Task: estimate the r2SCAN result for BaPd₅Si₂ in #71.
Answer: product of resistivity and electron mean free path along the least favourable axis 21.0 ×10⁻¹⁶ Ω m²

Task: estimate the r2SCAN result for Ti₃Ta₃Si₄ in #38 (remark: metallic, and in good metals electrons carry most of the heat).
Answer: κel at 300 K from the Wiedemann–Franz relation 31 W/(m·K), Pugh's ratio B/G 1.52, longitudinal sound velocity 6.39 km/s, transverse sound velocity 3.78 km/s, average sound speed v_avg 4.19 km/s, Debye characteristic temperature 502 K and amorphous limit of the lattice thermal conductivity 1.3 W/(m·K)

Task: estimate the r2SCAN+rVV10 result for PtTe2 in P63mc.
Answer: average Bader volume of Pt 20.7 Å3 and average Bader volume of Te 29.2 Å3

Task: estimate the r2SCAN result for ordered HfGa₀.₅Al₀.₅ in #11.
Answer: volume per atom 18.5 Å^3/atom

Task: estimate the r2SCAN result for MgSO4·H2O in C2/c.
Answer: Pugh's ratio B/G 1.76, longitudinal sound velocity 6.28 km/s, transverse sound velocity 3.57 km/s, average sound speed v_avg 3.97 km/s, Debye characteristic temperature 551 K and amorphous limit of the lattice thermal conductivity 1.6 W/(m·K)

Task: estimate the r2SCAN result for SrCaZrTiO6 in F-43m.
Answer: E(VB) − E(VB−1) 0.00 eV

Task: estimate the r2SCAN+rVV10 result for C₅H₉CdClN₂S₃ in #2.
Answer: electron effective mass parallel to the layers 3.5 mₑ, electron effective mass mn* (density of states) 5.3 mₑ, conduction-band effective DOS at 300 K 3e+20 per cm³, energy separation to the next conduction band 0.26 eV, hole effective mass 6.5 mₑ and in-plane hole mass 6.0 mₑ

Q: What does r2SCAN+rVV10 give for K₂TiP₂ in #72?
A: The average Bader volume of K is 23.3 Å3, the average Bader volume of Ti is 11.1 Å3 and the average Bader volume of P is 43.0 Å3.